Calculated properties

Cd4 S4 Te1 Zn1 (R3m), Au-for-Cd substitution (site 4 of 4), substituted fraction x = 1/16 by HSEsol (remark: doubtful) -> cell spin magnetic moment 0.000 μB, max. atomic spin moment ms 0.045 μB
C1 Cu1 N1 S1 (P63mc), Rh-for-Cu substitution, doped with 25% rhodium by DFT-LDA (remark: doubtful) -> cell spin magnetic moment 0.248 μB, max. atomic spin moment ms 0.184 μB
At1 P1 Sr2 (R-3m), Si-for-P substitution, substituted fraction x = 1/7 by r²SCAN -> cell spin magnetic moment 0.997 μB, max. atomic spin moment ms 0.198 μB
Ge4 Si7 Sn1 (P3m1), neutral vacancy on the Si sublattice (site 2 of 7), 36 atoms/cell by GGA-PBEsol (remark: doubtful) -> cell spin magnetic moment 0.375 μB, max. atomic spin moment ms 0.056 μB
Cu2 Ga1 In1 O4 (Imm2), P-for-O substitution (site 4 of 4), substituted fraction x = 1/16 by r²SCAN (remark: doubtful: the run may have ended in a false, metastable or unconverged electronic or spin state) -> cell spin magnetic moment 0.125 μB, max. atomic spin moment ms 0.023 μB
In2 S2 Se1 (I41md), P-for-S substitution, substituted fraction x = 1/16 by GGA-PBEsol -> cell spin magnetic moment 1 μB, max. atomic spin moment ms 0.379 μB
Ba1 Cl6 In1 Li1 (P312), Se-for-Cl substitution, doped with 5.56% selenium by r²SCAN+rVV10 -> cell spin magnetic moment 1 μB, max. atomic spin moment ms 0.640 μB
As2 Au1 Cu1 K4 (C2/m), Mg-for-Au substitution, substituted fraction x = 1/4 by r²SCAN (remark: doubtful) -> cell spin magnetic moment 0.500 μB, max. atomic spin moment ms 0.043 μB
L12 CrPt3 (Pm-3m), Ru substituting for Cr, 1 in 8 by HSE12s (remark: doubtful) -> cell spin magnetic moment 36.43 μB
orthorhombic ZnSiN2 (Pna21), Ge substituting for N (site 2 of 2), 1 in 16 by GGA-PBEsol -> cell spin magnetic moment 1 μB, max. atomic spin moment ms 0.185 μB
Gd2 S5 Sn1 (Pbam), Ca-for-Gd substitution, substituted fraction x = 1/8 by TM (remark: doubtful) -> cell spin magnetic moment 48.31 μB, max. atomic spin moment ms 6.751 μB
Al1 Ge1 O5 Y1 (Pbam), Zn-for-Al substitution, substituted fraction x = 1/4 by PBEsol+SOC -> cell spin magnetic moment 1 μB, max. atomic spin moment ms 0.237 μB, maximum absolute m_orb over all atomic sites 0.006 μB